Computed values

rev-vdW-DF2//r²SCAN+rVV10 run on restructured bare (001) surface of monoclinic HfO2 following uptake of 11.4 HCl per nm², 1.05 nm² cell (remark: a rebuilt layer, which a real surface needn't reach) finished: change in the vacuum level from the unmodified surface, with potentials aligned deep in the slab = 0.25 eV